DFT results

crystal, space group, system, theory, remark, result
(11-20) CaCu3 surface, "R-3m, rhombohedral", thickness t = 8.2 Å, DFT (r2SCAN), -, γ_surf 1.18 J m-2
Nb4Co3Ni3Al2, "Pm, monoclinic", -, hybrid DFT (HSE06), doubtful: the cell and its end members may not have kept one structure, mixing enthalpy with respect to P63/mmc Nb2Co3Al and P63/mmc Nb2Ni3Al -15.39 meV atom⁻¹